Calculated properties

The Zr_{Hf}-S_{O} associate in monoclinic HfO2 was studied in HSE06 (remark: S_O–Zr_Hf(+6) has rearranged away from the named sites; S_O–Zr_Hf(+6) may not be converged; S_O(+8) may not be converged), where its binding energy of the complex (energy cost of separating the pair) for Fermi level at the host's own trapped hole's level equals -0.83 eV.